Calculated properties

r2SCAN with HSE06 band edges predicts that substitutional vanadium on the Zn site in ordered Mg₀.₂₅Zn₀.₇₅Se (space group P4̄3m) (alloy with ordered site occupancies) (remark: this method missed its lab check on levels) has a zero phonon line (hole capture at charge 0) of 1.61 eV, a relaxation energy (hole capture at charge 0) of 0.43 eV, a mean phonon energy (hole capture at charge 0) of 24 meV, a lower bound on the Huang Rhys factor (hole capture at charge 0) of 18.1, a classical barrier to nonradiative capture (hole capture at charge 0) of 0.81 eV and an emission width at 300 K (hole capture at charge 0) of 0.36 eV.
DD-RSH-CAM gives the point defect Pt(B) in c-BN a zero phonon line (hole capture at charge -1) of 4.05 eV, a relaxation energy (hole capture at charge -1) of 0.53 eV, a mean phonon energy (hole capture at charge -1) of 119 meV, a lower bound on the Huang Rhys factor (hole capture at charge -1) of 4.4, a classical barrier to nonradiative capture (hole capture at charge -1) of 5.84 eV and an emission peak if radiative (hole capture at charge -1) of 3.52 eV.
DFT-HSE06 gives the point defect Ba(Ga) in luzonite Ga₀.₇₅Al₀.₂₅As (space group P4̄3m) (alloy with ordered site occupancies) (remark: not checked against measurements) a zero phonon line (electron capture at charge 0) of 1.01 eV, a relaxation energy (electron capture at charge 0) of 0.27 eV, a mean phonon energy (electron capture at charge 0) of 16 meV, a classical barrier to nonradiative capture (electron capture at charge 0) of 0.50 eV, an emission peak if radiative (electron capture at charge 0) of 0.74 eV and an emission width at 300 K (electron capture at charge 0) of 0.28 eV.
r2SCAN with HSE06 band edges predicts that Cu on Hf's site in HfSiO4 (space group I41/amd) (remark: an unsure finite-size correction; this method missed its lab check on levels) has a zero phonon line (hole capture at charge -3) of 5.10 eV, a relaxation energy (hole capture at charge -3) of 0.87 eV, a mean phonon energy (hole capture at charge -3) of 79 meV, a lower bound on the Huang Rhys factor (hole capture at charge -3) of 11.0, a classical barrier to nonradiative capture (hole capture at charge -3) of 5.18 eV and an emission width at 300 K (hole capture at charge -3) of 0.65 eV.
DD-RSH-CAM predicts that the point defect Br(O) in rhombohedral BaTiO₃ (remark: this method missed its lab check on levels) has a zero phonon line (hole capture at charge 0) of 4.29 eV, a relaxation energy (hole capture at charge 0) of 1.33 eV, a mean phonon energy (hole capture at charge 0) of 75 meV, a lower bound on the Huang Rhys factor (hole capture at charge 0) of 17.7, a classical barrier to nonradiative capture (hole capture at charge 0) of 1.64 eV and an emission peak if radiative (hole capture at charge 0) of 2.96 eV.
r2SCAN with HSE06 band edges gives the point defect Ir(Ga) in ordered Ga₀.₇₅Al₀.₂₅P (space group P4̄3m) (alloy with ordered site occupancies) (remark: a lower state may be missing) a zero phonon line (electron capture at charge +1) of 1.51 eV, a relaxation energy (electron capture at charge +1) of 0.24 eV, a mean phonon energy (electron capture at charge +1) of 28 meV, a lower bound on the Huang Rhys factor (electron capture at charge +1) of 8.5, a classical barrier to nonradiative capture (electron capture at charge +1) of 1.68 eV and an emission width at 300 K (electron capture at charge +1) of 0.27 eV.
DD-RSH-CAM predicts that the point defect Bi(P) in GaP has a zero phonon line (electron capture at charge +1) of 2.07 eV, a relaxation energy (electron capture at charge +1) of 0.20 eV, a mean phonon energy (electron capture at charge +1) of 33 meV, a lower bound on the Huang Rhys factor (electron capture at charge +1) of 5.9, a classical barrier to nonradiative capture (electron capture at charge +1) of 4.48 eV and an emission peak if radiative (electron capture at charge +1) of 1.87 eV.